Calculated properties

| crystal | symmetry | case | theory | mean distance from P to 3 O neighbours (for the defect's P) [Å] | bond length N-P (at the defect) [Å] |
|---|---|---|---|---|---|
| alpha-quartz SiO2 | P3_221 | N–P defect pair (N_O–P_Si), q = +1, point group C1 | PBEsol at r2SCAN's lattice | 1.549 | 1.609 |